DFT results

formula & space group & system & method & result \\
\hline
Br₂ClGa & P1 & using the InClBr₂ cell parameters & r²SCAN+D3(BJ) & ⟨d_NN⟩ 2.496 Å; mean distance d_avg of the 6 nearest atoms from the Ga site 2.529 Å \\
Mg₂STe & R3m & [11̄00], [0001] shear strain component = +1.5% & r²SCAN & ⟨d_NN⟩ 2.561 Å; shortest Te–X distance (X in the first shell) 2.715 Å; longest Te bond length in the first coordination shell 2.788 Å \\
CoNZn₃ & P4/mmm & uniaxially strained by +2% along [001], zero transverse strain & r²SCAN & ⟨d_NN⟩ 2.124 Å; shortest Co–X distance (X in the first shell) 1.850 Å; longest Co bond length in the first coordination shell 1.850 Å \\
N₃Nb₂Ta & P31m & using the TaW₂N₃ cell parameters & r²SCAN & ⟨d_NN⟩ 1.950 Å; mean distance d_avg of the 4 nearest atoms from the Nb site 2.051 Å \\
Ag₂GeHgS₂Te₂ & Fmm2 & using the Ag₂HgSnS₂Te₂ cell parameters & r²SCAN & ⟨d_NN⟩ 2.498 Å; mean distance d_avg of the 4 nearest atoms from the Ge site 2.448 Å \\
Hf₂Pt₉Ti & P3̄m1 & -2.25% biaxial strain parallel to (0001), zero out-of-plane strain & r²SCAN & ⟨d_NN⟩ 2.742 Å; shortest Hf–X distance (X in the first shell) 2.752 Å; longest Hf bond length in the first coordination shell 2.805 Å \\
Ge₂Mg₃O₆Zn & Pm & using the Mg₃Sn₂ZnO₆ cell parameters & rVV10 & ⟨d_NN⟩ 2.052 Å; mean distance d_avg of the 4 nearest atoms from the Ge site 2.208 Å \\
In₃NaP₂Te₂ & P4̄m2 & using the AgIn₃P₂Te₂ cell parameters & r²SCAN & ⟨d_NN⟩ 2.644 Å; mean distance d_avg of the 4 nearest atoms from the Na site 2.905 Å \\
InPd₉Sb₂ & P3̄m1 & using the Ni₉InSb₂ cell parameters & r²SCAN & ⟨d_NN⟩ 2.601 Å; mean distance d_avg of the 12 nearest atoms from the Pd site 2.607 Å \\
Pb₃Se₄Sn & R3̄m & -3% biaxial strain parallel to (0001), zero out-of-plane strain & r²SCAN & ⟨d_NN⟩ 2.999 Å; shortest Sn–X distance (X in the first shell) 2.959 Å; longest Sn bond length in the first coordination shell 2.959 Å \\
hafnia & Pmn2₁ & [100], [010] shear strain component = +2.25% & r²SCAN & ⟨d_NN⟩ 2.069 Å; shortest O–X distance (X in the first shell) 2.059 Å; longest O bond length in the first coordination shell 2.318 Å \\
MgSe₂Zn & P4̄m2 & +2.25% biaxial strain parallel to (001), zero out-of-plane strain & r²SCAN & ⟨d_NN⟩ 2.531 Å; shortest Mg–X distance (X in the first shell) 2.592 Å; longest Mg bond length in the first coordination shell 2.592 Å \\
SSc₂Te & P6₃/mmc & -3.6% biaxial strain parallel to (0001), zero out-of-plane strain & r²SCAN & ⟨d_NN⟩ 2.618 Å; shortest Sc–X distance (X in the first shell) 2.528 Å; longest Sc bond length in the first coordination shell 2.528 Å \\
SiZr₅ & Cmmm & using the Ta₅Si cell parameters & r²SCAN & ⟨d_NN⟩ 2.759 Å; mean distance d_avg of the 14 nearest atoms from the Zr site 3.018 Å \\
Sr2MgZn & P4/mmm & +3.38% shear strain between [100] and [001] & r²SCAN & ⟨d_NN⟩ 3.397 Å; shortest Sr–X distance (X in the first shell) 3.328 Å; longest Sr bond length in the first coordination shell 3.937 Å \\
Ga₂O₅Zn₂ & R3m & using the Cd₂Ga₂O₅ cell parameters & r²SCAN & ⟨d_NN⟩ 2.038 Å; mean distance d_avg of the 4 nearest atoms from the Zn site 2.062 Å \\
RuPd5 & P-62m & +3% uniaxial strain along [11-20], other dimensions held & r²SCAN & ⟨d_NN⟩ 2.718 Å; shortest Pd–X distance (X in the first shell) 2.683 Å; longest Pd bond length in the first coordination shell 2.845 Å \\
MoSnS3Se & C2/m & on the lattice of ZrSnS3Se & r²SCAN & ⟨d_NN⟩ 2.479 Å; mean distance d_avg of the 6 nearest atoms from the Mo site 2.498 Å \\
AgAl₂CuO₄ & P6̄m2 & +1% biaxial strain parallel to (0001), zero out-of-plane strain & r²SCAN & ⟨d_NN⟩ 1.926 Å; shortest O–X distance (X in the first shell) 1.868 Å; longest O bond length in the first coordination shell 2.117 Å \\
rubidium auride & Fm3̄m & using the CsAu cell parameters & HSE & ⟨d_NN⟩ 3.721 Å; mean distance d_avg of the 6 nearest atoms from the Rb site 3.721 Å \\
CoGa₃Y₂ & Cm & using the Y₂CoSn₃ cell parameters & r²SCAN & ⟨d_NN⟩ 2.676 Å; average Ga-site bond length (first coordination sphere) 2.513 Å \\
hcp aluminum & - & [11̄00], [0001] shear strain component = +1.2% & r²SCAN & ⟨d_NN⟩ 2.820 Å; shortest Al–X distance (X in the first shell) 2.820 Å; longest Al bond length in the first coordination shell 2.852 Å \\
NPt₆Zn₂ & P4/mmm & using the Ni₆Zn₂N cell parameters & r²SCAN & ⟨d_NN⟩ 2.138 Å; average Pt-site bond length (first coordination sphere) 2.393 Å \\
B1 zinc oxide & - & uniaxially strained by +1.5% along [001], zero transverse strain & r²SCAN & ⟨d_NN⟩ 2.139 Å; shortest O–X distance (X in the first shell) 2.139 Å; longest O bond length in the first coordination shell 2.171 Å \\